DFT results

crystal, space group, theory, remark, K0 [GPa], observed
indium nitride, -, DFT (LDA), -, 135, "bulk modulus 139 GPa (wurtzite, from measured elastic constants)"
hexagonal InGaS2, "P-6m2, no. 187", PET-OMat-S+D3(BJ) (machine-learned potential), -, 35, -
2H-silicon carbide, "P6_3mc, no. 186", PET-OMAD-S (machine-learned potential), -, 213, "SiC (phase not stated): bulk modulus 226 GPa (ceramic, ultrasonic pulse-echo)"
PtS2, P-3m1, PBE+D3(BJ), -, 63, -
orthorhombic NbSnO4, "Cmmm, no. 65", SevenNet-0 (machine-learned potential), -, 182, -
orthorhombic SnGe3Si2N8, "Imm2, no. 44", PET-OMat-S (machine-learned potential), -, 221, -
MnFeCo6, P4/mmm, MEAM (force field), -, 200, -
Ca3SSe2, P3m1, PET-MAD-S 1.6+D3(BJ) (machine-learned potential), -, 53, -
rhombohedral BaCaTi2O6, "R3m, no. 160", rigid-ion Morse (force field), doubtful, 168, -
cubic CdPt7, "Fm-3m, no. 225", DFT-PBEsol, -, 260, -
ScTi2BiO6, R3, SevenNet-0 (machine-learned potential), doubtful: it relaxed to a cell whose proportions differ from the given one's by over 8%, 138, -
tetragonal SrCaTe2, "P4/mmm, no. 123", DFT-r2SCAN, -, 37, -